First-principles data

NbWS3Te (P3m1, trigonal), +3% biaxial strain in (0001), no Poisson relaxation by PBE+D3(BJ) => average nearest-neighbor distance 2.501 angstrom, minimum first-shell coordination distance d_min of Te 2.796 angstrom, longest Te bond length in the first coordination shell 2.796 angstrom
Ba3ZrHf2O9 (Cmmm, orthorhombic), cell parameters taken from Ba3ZrTi2O9 by PBE => average nearest-neighbor distance 2.209 angstrom, average Hf-site bond length (6 nearest neighbors) 2.042 angstrom
ordered Mg0.5Cd0.5HfO3 (R3, rhombohedral), [0001], [11-20] shear strain component = +3.38% by PBEsol => average nearest-neighbor distance 2.049 angstrom, minimum first-shell coordination distance d_min of Hf 2.024 angstrom, longest Hf bond length in the first coordination shell 2.158 angstrom
ZrTaSe4, sheet, +3.2% biaxial strain in its plane by PBE => average nearest-neighbor distance 2.652 angstrom, thickness between the outermost atoms 3.184 angstrom, minimum first-shell coordination distance d_min of Ta 2.632 angstrom, longest Ta bond length in the first coordination shell 2.650 angstrom
LuYTa2O8 (P2), on the lattice of LuScTa2O8 by PBE => average nearest-neighbor distance 1.966 angstrom, average Y-site bond length (6 nearest neighbors) 2.256 angstrom
ordered Sn0.5625Si0.4375 (Cm, monoclinic), +3.6% biaxial strain in (001), no Poisson relaxation by PBEsol => average nearest-neighbor distance 2.627 angstrom, minimum first-shell coordination distance d_min of Si 2.470 angstrom, longest Si bond length in the first coordination shell 2.714 angstrom
MgC6 (P6/mmm, hexagonal), cell parameters taken from InC6 by PBE => average nearest-neighbor distance 1.767 angstrom, average Mg-site bond length (30 nearest neighbors) 4.213 angstrom
A15 trichromium silicide, [110], [001] shear strain component = +2.25% by PBEsol => average nearest-neighbor distance 2.294 angstrom, minimum first-shell coordination distance d_min of Si 2.481 angstrom, longest Si bond length in the first coordination shell 2.510 angstrom
BiSbTe3, sheet by PBE => average nearest-neighbor distance 3.081 angstrom, thickness between the outermost atoms 7.493 angstrom, lattice constant a 4.372 angstrom, mean radius of the first coordination shell around the tellurium site 3.146 angstrom
Mn3CoNi8 (P4/mmm, tetragonal), [001], [100] shear strain component = +2.25% by LDA => average nearest-neighbor distance 2.412 angstrom, minimum first-shell coordination distance d_min of Mn 2.408 angstrom, longest Mn bond length in the first coordination shell 2.479 angstrom
Ru3Pt2 (P-3m1), on the lattice of Ru3Ni2 by PBE => average nearest-neighbor distance 2.402 angstrom, average Pt-site bond length (11 nearest neighbors) 2.558 angstrom
BaHf3O6 (P4/mmm, tetragonal), cell parameters taken from BaTi3O6 by PBEsol => average nearest-neighbor distance 2.072 angstrom, mean radius of the first coordination shell around the hafnium site 2.270 angstrom
Ni5AuSn2 (Amm2, orthorhombic), -4.5% strain along the [010] axis, no transverse cell relaxation by PBEsol => average nearest-neighbor distance 2.545 angstrom, minimum first-shell coordination distance d_min of Ni 2.531 angstrom, longest Ni bond length in the first coordination shell 2.724 angstrom
Cd3Zn3STe5 (P3m1, trigonal), cell parameters taken from Hg3Zn3STe5 by r²SCAN => average nearest-neighbor distance 2.652 angstrom, average Cd-site bond length (4 nearest neighbors) 2.738 angstrom
Cd5S4Se (R3m), +1.6% biaxial strain in the (10-10) plane, other dimensions held by PBEsol => average nearest-neighbor distance 2.562 angstrom, minimum first-shell coordination distance d_min of Se 2.624 angstrom, longest Se bond length in the first coordination shell 2.665 angstrom
AuPb4 (Ccce, orthorhombic), [100], [001] shear strain component = +5.4% by PBEsol => average nearest-neighbor distance 2.927 angstrom, minimum first-shell coordination distance d_min of Au 2.905 angstrom, longest Au bond length in the first coordination shell 3.040 angstrom
AuGaO3 (C2/c, monoclinic), cell parameters taken from AuAlO3 by PBEsol => average nearest-neighbor distance 1.964 angstrom, average Ga-site bond length (4 nearest neighbors) 1.947 angstrom
AuAsO2 (R-3m, rhombohedral), cell parameters taken from AuSbO2 by PBE => average nearest-neighbor distance 2.146 angstrom, average As-site bond length (6 nearest neighbors) 2.328 angstrom
La3AlO6 (R-3, rhombohedral), cell parameters taken from La3ScO6 by PBE => average nearest-neighbor distance 2.178 angstrom, average Al-site bond length (6 nearest neighbors) 2.067 angstrom
AlPN2, sheet, -0.8% biaxial strain in its plane by PBE => average nearest-neighbor distance 1.716 angstrom, thickness between the outermost atoms 3.636 angstrom, minimum first-shell coordination distance d_min of P 1.641 angstrom, longest P bond length in the first coordination shell 1.765 angstrom
ordered CdS0.5Se0.5 (P4/mmm, tetragonal), +1.6% strain along the [001] axis, no transverse cell relaxation by PBEsol => average nearest-neighbor distance 2.760 angstrom, minimum first-shell coordination distance d_min of Se 2.760 angstrom, longest Se bond length in the first coordination shell 2.811 angstrom
Rb2SBr3I3 (R3m), +1.5% shear strain between [0001] and [1-100] by PBEsol => average nearest-neighbor distance 2.844 angstrom, minimum first-shell coordination distance d_min of I 2.668 angstrom, longest I bond length in the first coordination shell 2.668 angstrom
ScVAlC (P-6m2, hexagonal), -3% strain along the [11-20] axis, no transverse cell relaxation by PBEsol => average nearest-neighbor distance 2.255 angstrom, minimum first-shell coordination distance d_min of V 1.999 angstrom, longest V bond length in the first coordination shell 2.029 angstrom
cadmium ferrite (I41/amd, tetragonal), [110], [001] shear strain component = +3% by r²SCAN => average nearest-neighbor distance 2.047 angstrom, minimum first-shell coordination distance d_min of O 2.026 angstrom, longest O bond length in the first coordination shell 2.160 angstrom